Computed values

compound	case	theory	remark	result
Al(C2H5)Cl adsorbed on Al/Rh-terminated RhAl(110)	-	rev-vdW-DF2	-	Bader charge on the adsorbate (net) 0.40 e; work function change upon adsorption at one adsorbate per 1.01 nm² -0.05 eV; highest harmonic vibrational frequency of the adsorbate 2966 cm⁻¹
slab of Ge(111) whose top-layer atoms are each capped with one H	etch step (*Ge)3GeF + HF(g) + H2O(g) → (*Ge)2GeF2 + *GeH + H2O(g) (HF breaking the Ge-Ge back bond, with H2O as the proton's relay), 1.25 nm² supercell	transition-state theory on rev-vdW-DF2//r2SCAN+rVV10	r2SCAN+rVV10 missed its lab check on barriers	log10 of the rate constant in s⁻¹ for reaction from the adsorbed state at 25 °C -23.0; log10 of the rate constant in s⁻¹ for reaction from the adsorbed state at 250 °C -8.3; log10 of the rate constant in s⁻¹ for reaction from the adsorbed state at 600 °C -0.5
α-quartz SiO₂	complex formed by P on the Si site and a F interstitial, charge +1, spin 1/2, about C1 symmetry, nucleus: F with 1 Si at 1.64 Å, part of the defect, 3.49 Å from the atom with the most spin	PBEsol on HSE06 geometries	HSE06, which gave the structure, may spread the hole too far	spin density integrated over the atom's Voronoi cell 0.022 electrons
bulk SiGe (F-43m) in which 0.926% of the silicon sites are occupied by antimony (impurity density 2.2×10²⁰ cm⁻³)	ordered alloy supercell, periodic charge-neutral doping, pristine r2SCAN lattice constants, SOC not included	TASK on r2SCAN geometries	not checked against measurements	free electrons per dopant 1
Y + Tc system (two neutral atoms in free space)	ΔE = E_pair − ΣE_atom, lowest electronic state identified	scalar-relativistic Hartree-Fock	not checked against measurements	interatomic potential energy U(r) at r = 0.7 Å 830.0 eV; interatomic potential energy U(r) at r = 0.8 Å 512.3 eV; interatomic potential energy U(r) at r = 0.9 Å 314.0 eV; interatomic potential energy U(r) at r = 1 Å 192.1 eV; interatomic potential energy U(r) at r = 1.1 Å 118.7 eV; interatomic potential energy U(r) at r = 1.2 Å 74.27 eV
β-Si₃N₄	complex formed by Al on the Si site and a N monovacancy, charge -1, spin 1/2, on the N site with 3 Si at a mean 1.73 Å, about Cs symmetry, nucleus: N with 3 Si at 1.72 to 1.75 Å, 4.55 Å from the atom with the most spin	HSE06	-	¹⁴N isotropic hyperfine coupling constant 30.2 MHz; axial part b of the ¹⁴N hyperfine interaction (A∥ = a_iso + 2b) 4.21 MHz; CQ(¹⁴N) -2.15 MHz; quadrupolar asymmetry parameter ηQ 0.21; spin density integrated over the atom's Voronoi cell 0.085 electrons; Ns↑ − Ns↓ in the atom's PAW sphere 0.010 electrons
As substituting for Si at the Σ7 (321)[-111] symmetric tilt grain boundary in diamond-cubic Si	substituting for Si 1.0 Å from the boundary plane, charge 0, one solute atom per 1.66 nm²	r²SCAN	not checked against measurements; a carrier is delocalized, so it depends on the cell's size	solute binding energy relative to a substitutional site in bulk Si, negative if bound -0.12 eV
amorphous Al2O3 with 7.2 OH per nm²	MoCl5 adsorbed on a full inhibitor layer of acetic acid (bound by AcOH + OH* → C2H3O2* + H2O; 5.4 per nm²), less one molecule per cell,, 1.11 nm² cell	transition-state theory on optB88-vdW//r2SCAN+rVV10	not checked against measurements; one patch of a glass that a learned potential made; the reference layer relaxed to a lower form; the slab has a lower form; with estimated vibrations	activation energy for molecular desorption from the Arrhenius equation at 400 °C 1.21 eV; base-10 logarithm of the rate constant for desorption of the intact molecule in s⁻¹ at 250 °C 7.7; base-10 logarithm of the rate constant for desorption of the intact molecule in s⁻¹ at 400 °C 10.3; base-10 logarithm of the rate constant for desorption of the intact molecule in s⁻¹ at 550 °C 12.0
non-crystalline In-Ga oxide of metal composition In:Ga = 1:1	O atom (bonded to 1 In and 2 Ga; 3.55 Å from the defect) at interstitial H (charge -1; as a hydroxyl; nearest metals Ga at 2.4 Å, Ga at 2.5 Å, In at 2.7 Å, In at 2.7 Å and Ga at 2.7 Å)	LAK on r2SCAN geometries	such values missed their lab check; a learned potential made the glass; metals trap two of the electrons, and in HSE06 such forms are almost never as stable as charge +1; includes a lasting rearrangement of the glass	¹⁷O C_Q 4.41 MHz
adsorbed F atom on Mo(321)	-	optB88-vdW//rev-vdW-DF2	the same calculation in rev-vdW-DF2 missed its lab check on binding energies	harmonic Gibbs free energy of adsorption at 10 Pa and 200 °C -4.77 eV; harmonic Gibbs free energy of adsorption at 10 Pa and 300 °C -4.56 eV; harmonic Gibbs free energy of adsorption at 10 Pa and 400 °C -4.35 eV
gaseous Ni(allyl)2	name: bis(allyl)nickel	ωB97M-V//ωB97X-D3(BJ)	not checked against measurements	vertical ionization energy 7.34 eV; adiabatic electron affinity 0.05 eV; VDE (anion) 1.13 eV
aqueous silicon–hydrogen bond oxidation in the Si(SiH₃)₃–H cluster model of Si with H₂SO₅ as the oxidizer	3 additional explicit water molecules, 1 M preassociated etchant, single-step oxidation	LC-ωPBE-D3(BJ)/SMD//B3LYP-D4	this method missed its lab check	ΔG of the reactant complex vs. separated reactants (25 °C) 36.0 kJ mol⁻¹; Gibbs energy of the transition state relative to the separated reactants (Si-O forms, H-O forms, Si-H breaks, O-O breaks and H transfer, 25 °C) 157.3 kJ/mol; relative free energy of the product complex (PC) at 25 °C, with the sum of the isolated reactants set to zero -402.2 kJ mol⁻¹